First-principles data

Q: What does r²SCAN on HSE06 geometries give for N_C–C_Si in beta-SiC (3C polytype, charge 0, spin 1/2, about C3v symmetry, nucleus: C with 3 C at 1.56 Å, part of the defect and with the most spin) (remark: in a test radical the isotropic part was over 25% off the all-electron value)?
A: The isotropic ¹³C hyperfine coupling constant is 124 MHz and the b(¹³C) (where A∥ = a + 2b) is 47.8 MHz.

Task: estimate the HSE06 result for V_C–Si_C in diamond (C) (charge +1, spin 1/2, about C2h symmetry, nucleus: C with 4 C at 1.54 to 1.56 Å, 1.54 Å from the atom with the most spin, mean of 2 alike).
Answer: isotropic ¹³C hyperfine coupling constant -7.09 MHz, b(¹³C) (where A∥ = a + 2b) 0.87 MHz, atomic spin population (Voronoi partitioning) 0.000 electrons, PAW-sphere s spin population of the atom -0.001 electrons and p-orbital spin population in the atom's PAW sphere -0.002 electrons